Simulation summary

Q: What does HSE06 hybrid DFT give for Ti substituting for Sc in ScInGaN3 (space group P-3m1) (1 in 8) (remark: doubtful: it includes the strain energy of another functional's geometry)?
A: The substitution energy is 1.7 eV.

Task: estimate the AM05 result for Pb substituting for V in A15 V3Ir (space group Pm-3n) (1 in 24) (remark: doubtful: it includes the strain energy of another functional's geometry).
Answer: substitution energy 2.7 eV

Task: estimate the PET-OMat-S (machine-learned potential) result for W on the Ta site (next to 8 Ta) in PtTa8 (space group Fmmm) (1/32 substitution).
Answer: substitution energy -0.2 eV

Task: estimate the PET-MAD-S 1.6 (machine-learned potential) result for Zn on the Al site (next to 8 Al, 1 Mo, 1 Ti and 2 W) in Al9MoTiW (space group Fmm2) (1/27 substitution).
Answer: substitution energy 0.2 eV